DFT results

Nb2CN(10-10) slab [R-3m], 5.4 Å film / DFT-LDA / vacuum work function: 4.5 eV
hexagonal close-packed lutetium(0001) slab, 10.9 Å film / GGA-PBEsol / vacuum work function: 3.4 eV; vs measured: Lu (P63/mmc): work function 3.14 eV (thermionic)
ZrTaIr2Si2 [Pmn21], (100) surface, 5.8 Å film / r2SCAN meta-GGA / vacuum work function: 4.6 eV
fluorite-type platinum dialuminide(110) slab [Fm-3m], 6.3 Å film / GGA-PBEsol / vacuum work function: 4.6 eV